formula & symmetry & case & theory & remark & result \\
\hline
SnBS3 & P2_1/c, monoclinic & free carriers (electrons) & HSE06 + SOC & - & Seebeck coefficient S at T = 600 K and doping concentration 1e+18 cm⁻³ -589 μV K⁻¹; Seebeck coefficient S at T = 600 K and doping concentration 1e+19 cm⁻³ -392 μV K⁻¹; Seebeck coefficient S at T = 600 K and doping concentration 1e+20 cm⁻³ -205 μV K⁻¹; Seebeck coefficient S at T = 600 K and doping concentration 1e+21 cm⁻³ -68 μV K⁻¹ \\
BaAl2Si2 & Pnma, orthorhombic & free carriers (electrons) & r2SCAN + SOC & The undoped crystal's own electrons and holes change the coefficient by 10 μV/K or more up to 10²⁰ per cm³ at 300 K, up to 10²⁰ at 600 K and up to 10²⁰ at 900 K, and the second set's often at heavier doping and lower temperature too. Those values, of which some even have their sign reversed, hang on the overlap, and on giving electrons and holes the same relaxation time. r2SCAN can close a real gap. HSE06 gives these bands no gap & Seebeck coefficient S at T = 600 K and doping concentration 1e+18 cm⁻³ -9 μV K⁻¹; Seebeck coefficient S at T = 600 K and doping concentration 1e+19 cm⁻³ -11 μV K⁻¹; Seebeck coefficient S at T = 600 K and doping concentration 1e+20 cm⁻³ -27 μV K⁻¹; Seebeck coefficient S at T = 600 K and doping concentration 1e+21 cm⁻³ -33 μV K⁻¹ \\
Ag2MgSnTe4 & I-42m, tetragonal & free carriers (electrons) & HSE06 + SOC & - & Seebeck coefficient S at T = 600 K and doping concentration 1e+18 cm⁻³ -383 μV K⁻¹; Seebeck coefficient S at T = 600 K and doping concentration 1e+19 cm⁻³ -221 μV K⁻¹; Seebeck coefficient S at T = 600 K and doping concentration 1e+20 cm⁻³ -128 μV K⁻¹; Seebeck coefficient S at T = 600 K and doping concentration 1e+21 cm⁻³ -52 μV K⁻¹ \\
Dy2O2S & P-3m1 & electrons & DFT-HSE06 & - & Seebeck coefficient S at T = 600 K and doping concentration 1e+18 cm⁻³ -590 μV K⁻¹; Seebeck coefficient S at T = 600 K and doping concentration 1e+19 cm⁻³ -392 μV K⁻¹; Seebeck coefficient S at T = 600 K and doping concentration 1e+20 cm⁻³ -206 μV K⁻¹; Seebeck coefficient S at T = 600 K and doping concentration 1e+21 cm⁻³ -77 μV K⁻¹ \\
BaY6Si3B6O24F2 & P3m1, trigonal & free carriers (electrons) & r2SCAN + SOC & - & Seebeck coefficient S at T = 600 K and doping concentration 1e+18 cm⁻³ -591 μV K⁻¹; Seebeck coefficient S at T = 600 K and doping concentration 1e+19 cm⁻³ -394 μV K⁻¹; Seebeck coefficient S at T = 600 K and doping concentration 1e+20 cm⁻³ -206 μV K⁻¹; Seebeck coefficient S at T = 600 K and doping concentration 1e+21 cm⁻³ -67 μV K⁻¹ \\
TiSnO4 & I-4m2, tetragonal & free carriers (electrons) & HSE06 + SOC & - & Seebeck coefficient S at T = 600 K and doping concentration 1e+18 cm⁻³ -661 μV K⁻¹; Seebeck coefficient S at T = 600 K and doping concentration 1e+19 cm⁻³ -462 μV K⁻¹; Seebeck coefficient S at T = 600 K and doping concentration 1e+20 cm⁻³ -264 μV K⁻¹; Seebeck coefficient S at T = 600 K and doping concentration 1e+21 cm⁻³ -79 μV K⁻¹ \\
BaLaAgTeS2 & Cmcm, orthorhombic & free carriers (electrons) & HSE06 + SOC & - & Seebeck coefficient S at T = 600 K and doping concentration 1e+18 cm⁻³ -576 μV K⁻¹; Seebeck coefficient S at T = 600 K and doping concentration 1e+19 cm⁻³ -378 μV K⁻¹; Seebeck coefficient S at T = 600 K and doping concentration 1e+20 cm⁻³ -187 μV K⁻¹; Seebeck coefficient S at T = 600 K and doping concentration 1e+21 cm⁻³ -49 μV K⁻¹ \\
ordered Sc0.125Al0.875N & Cm, monoclinic & free carriers (electrons) & HSE06 + SOC & - & Seebeck coefficient S at T = 600 K and doping concentration 1e+18 cm⁻³ -434 μV K⁻¹; Seebeck coefficient S at T = 600 K and doping concentration 1e+19 cm⁻³ -242 μV K⁻¹; Seebeck coefficient S at T = 600 K and doping concentration 1e+20 cm⁻³ -94 μV K⁻¹ \\
UH12C8O6 & P-1, triclinic & positive charge carriers (holes) & HSE06 + SOC & - & Seebeck coefficient S at T = 600 K and doping concentration 1e+18 cm⁻³ 746 μV K⁻¹; Seebeck coefficient S at T = 600 K and doping concentration 1e+19 cm⁻³ 547 μV K⁻¹; Seebeck coefficient S at T = 600 K and doping concentration 1e+20 cm⁻³ 349 μV K⁻¹; Seebeck coefficient S at T = 600 K and doping concentration 1e+21 cm⁻³ 151 μV K⁻¹ \\
C8H4N4O2Pb & C222_1, orthorhombic & positive charge carriers (holes) & HSE06 + SOC & The holes are so heavy that they may hop rather than move in bands, which the calculation assumes & Seebeck coefficient S at T = 600 K and doping concentration 1e+18 cm⁻³ 773 μV K⁻¹; Seebeck coefficient S at T = 600 K and doping concentration 1e+19 cm⁻³ 574 μV K⁻¹; Seebeck coefficient S at T = 600 K and doping concentration 1e+20 cm⁻³ 376 μV K⁻¹; Seebeck coefficient S at T = 600 K and doping concentration 1e+21 cm⁻³ 178 μV K⁻¹ \\
LaF3 & Pmmn, orthorhombic & positive charge carriers (holes) & HSE06 + SOC & - & Seebeck coefficient S at T = 600 K and doping concentration 1e+18 cm⁻³ 801 μV K⁻¹; Seebeck coefficient S at T = 600 K and doping concentration 1e+19 cm⁻³ 603 μV K⁻¹; Seebeck coefficient S at T = 600 K and doping concentration 1e+20 cm⁻³ 406 μV K⁻¹; Seebeck coefficient S at T = 600 K and doping concentration 1e+21 cm⁻³ 221 μV K⁻¹ \\
Ba4O3 & P-43m, cubic & free carriers (electrons) & HSE06 + SOC & - & Seebeck coefficient S at T = 600 K and doping concentration 1e+18 cm⁻³ -229 μV K⁻¹; Seebeck coefficient S at T = 600 K and doping concentration 1e+19 cm⁻³ -409 μV K⁻¹; Seebeck coefficient S at T = 600 K and doping concentration 1e+20 cm⁻³ -242 μV K⁻¹; Seebeck coefficient S at T = 600 K and doping concentration 1e+21 cm⁻³ -74 μV K⁻¹ \\
Dion–Jacobson layered perovskite CsBa2Nb3O10 & - & positive charge carriers (holes) & HSE06 + SOC & - & Seebeck coefficient S at T = 600 K and doping concentration 1e+18 cm⁻³ 691 μV K⁻¹; Seebeck coefficient S at T = 600 K and doping concentration 1e+19 cm⁻³ 493 μV K⁻¹; Seebeck coefficient S at T = 600 K and doping concentration 1e+20 cm⁻³ 297 μV K⁻¹; Seebeck coefficient S at T = 600 K and doping concentration 1e+21 cm⁻³ 133 μV K⁻¹ \\
CaZnSbF & P4/nmm, tetragonal & positive charge carriers (holes) & r2SCAN + SOC & The undoped crystal's own electrons and holes change the coefficient by 10 μV/K or more up to 10¹⁹ per cm³ at 600 K and up to 10¹⁹ at 900 K, and the second set's often at heavier doping and lower temperature too. Those values, of which some even have their sign reversed, hang on the gap, and on giving electrons and holes the same relaxation time. r2SCAN usually makes a gap too narrow. HSE06 gives these bands a gap of 0.76 eV & Seebeck coefficient S at T = 600 K and doping concentration 1e+18 cm⁻³ 78 μV K⁻¹; Seebeck coefficient S at T = 600 K and doping concentration 1e+19 cm⁻³ 407 μV K⁻¹; Seebeck coefficient S at T = 600 K and doping concentration 1e+20 cm⁻³ 256 μV K⁻¹; Seebeck coefficient S at T = 600 K and doping concentration 1e+21 cm⁻³ 97 μV K⁻¹ \\
Sr2Pt3O8 & C2/m & holes & HSE06 + SOC & - & Seebeck coefficient S at T = 600 K and doping concentration 1e+18 cm⁻³ 741 μV K⁻¹; Seebeck coefficient S at T = 600 K and doping concentration 1e+19 cm⁻³ 543 μV K⁻¹; Seebeck coefficient S at T = 600 K and doping concentration 1e+20 cm⁻³ 345 μV K⁻¹; Seebeck coefficient S at T = 600 K and doping concentration 1e+21 cm⁻³ 150 μV K⁻¹ \\
Ba2BiNbO6 & R-3 & holes & r2SCAN + SOC & - & Seebeck coefficient S at T = 600 K and doping concentration 1e+18 cm⁻³ 599 μV K⁻¹; Seebeck coefficient S at T = 600 K and doping concentration 1e+19 cm⁻³ 402 μV K⁻¹; Seebeck coefficient S at T = 600 K and doping concentration 1e+20 cm⁻³ 215 μV K⁻¹; Seebeck coefficient S at T = 600 K and doping concentration 1e+21 cm⁻³ 83 μV K⁻¹ \\